According to r²SCAN, K2SeCl4I2 (I4/mmm) has a heat of formation of -1.12 eV atom⁻¹.

According to r²SCAN, AlW5Ti6 (Immm) has a volume per atom of 16.0 Å³ per atom.

According to r²SCAN, VIr4Co3 (I4/mmm) (remark: doubtful) has a magnetic moment per atom of 0.48 μ_B/atom.

According to LDA, Ga4Ir3Fe (Im-3m) has a DOS near EF (about ±0.2 eV) of 0.237 states/eV per atom.